First-principles data

| formula | symmetry | functional | result |
|---|---|---|---|
| Ni2HfSe3 | P21/m | r²SCAN+rVV10 | net magnetic moment μ 0.0 Bohr magnetons per atom |
| Sc3Pt4In | R-3m | DFT (r2SCAN) | ε′(633 nm) -6.8; imaginary part of the relative permittivity at 633 nm 8.1 |